Computed values

Ni3B in Pnma, (011) surface, no spin; r2SCAN+rVV10; surface energy: 2.84 J/m2